DFT results

GGA-PBEsol run on AgAl6 intermetallic (space group I4/mmm, #139), (001) surface, 13.7 Å film finished: work function = 4.37 eV
HSE run on Cd4SSe2Te (space group Pma2), neutral S-on-Se antisite (site 1 of 2), 32-atom cell, from the pure elements finished: formation energy = 0.00 eV
GGA-PBEsol run on RhPtPd4 intermetallic (space group C2/m, #12), (001) surface, 12.6 Å film finished: density of states within about 0.2 eV of the Fermi level = 2.189 states/eV per atom
r2SCAN+D4 run on CdHg4SSe4 (space group Imm2), (010) surface, 4.3 Å film finished: electron affinity = 4.18 eV
HSE run on La3CoAl3Sn2 intermetallic (space group P-62m, #189), (10-10) surface, 12.8 Å film finished: work function = 3.11 eV
MACE-MPA-0 (machine-learned potential) run on HfFeIr2CoNiGa2 (space group I2_12_12_1, #24) finished: transverse speed of sound in a polycrystal = 2.201 km/s, elastic Debye temperature = 305.6 K
GGA-PBEsol run on Y5Ir4Ni intermetallic (space group P4/mmm, #123), (101) surface, 9.8 Å film finished: surface energy = 1.96 J/m²
HSE run on ordered CdS0.8Se0.2 (space group I-4, #82), (100) surface, 18.6 Å film finished: electron affinity = 4.78 eV
r²SCAN run on NbVRu2 (space group P4/mmm), (110) surface, 8.2 Å film finished: surface energy = 2.81 J/m²
r²SCAN run on ordered Ti2PtSi0.5Ge1.5 (space group Amm2, #38) finished: density of states within about 0.4 eV of the Fermi level = 0.625 states/eV per atom, shear modulus (Hill average) = 84.66 GPa, Young's modulus (Hill average) = 216.9 GPa, energy of mixing from Ti2PtSi2 and Ti2PtGe2 in the P4/mbm structure = 0.223 meV/atom, Poisson's ratio (Hill average) = 0.281, longitudinal speed of sound in a polycrystal = 5.593 km/s
GGA-PBEsol run on Ca5GaGe2 (calcium gallium germanide) (space group I4/mcm, #140), substitutional silicon impurity at the gallium site (SiGa), 1 in 4 finished: substitution energy = -0.32 eV
HISS+SOC run on double perovskite Ba2CaWO6 (space group Fm-3m, #225), (110) surface, 5.9 Å film (remark: doubtful: it includes the strain energy of another functional's geometry) finished: surface energy = 1.01 J/m²